Calculated properties

Formula, Symmetry, System, Functional, Minimum Cl-Ru distance [angstrom], Distance of the chlorine atom from its nominal lattice position [angstrom]
Ru, P6_3/mmc, "defect pair of copper and off-center chlorine, each replacing one ruthenium atom,, 3.68 Å pair in a 96-site cell, parent sites 4.27 Å apart, 3 host atoms common to both first shells, Cl–Ru coordination number 3", r²SCAN, 2.28, 0.58